r²SCAN+rVV10 run on porous methylated silica glass (SiCOH) containing two CH3 groups per three Si (modeled by Si27C18O45H54), reaction Si-O + H2O → Si-OH + H-O of one molecule with one Si-O bond, at one 1.62 Å bond picked as typical, with the attacked Si bonded to 3 O and 1 C, and the leaving O to 2 Si at an angle of 141° to the bond (remark: the glass is a bond-switching model) finished: zero-point vibrational energy correction for the pre-reactive complex with respect to the separated molecule and glass = 0.08 eV, ZPE correction to the barrier measured from the separated reactants (free gas and empty glass) = 0.00 eV, zero-point contribution to the energy of reaction (referenced to the isolated molecule and pristine glass) = 0.10 eV
r²SCAN+rVV10 run on hydrogenated amorphous silicon carbonitride (SiCN:H) with 39% H (modelled as Si36N22C28H54), reaction Si-C + CH3OH → Si-OCH3 + H-C of one molecule with one Si-C bond, at one 1.89 Å bond picked as typical, with the attacked Si bonded to 3 N and 1 C, and the leaving C to 2 H and 2 Si at angles of 107°, 110° and 115° to the bond (remark: the glass is a bond-switching model) finished: zero-point vibrational energy correction for the pre-reactive complex with respect to the separated molecule and glass = 0.04 eV, ZPE correction to the barrier measured from the separated reactants (free gas and empty glass) = -0.07 eV, zero-point contribution to the energy of reaction (referenced to the isolated molecule and pristine glass) = 0.13 eV